Calculated properties

When the (100) surface plane of Bi1 Li1 Sr1 (Pnma, No. 62) is calculated with r²SCAN, the surface energy is 0.7 J m⁻².
When Hf1 Si2 Ta3 (Fmm2, No. 42) (compare: mixture) is calculated with PBEsol against the same mixture relaxed again, the ΔE vs. competing-phase mixture (PBEsol) is 28 meV/atom.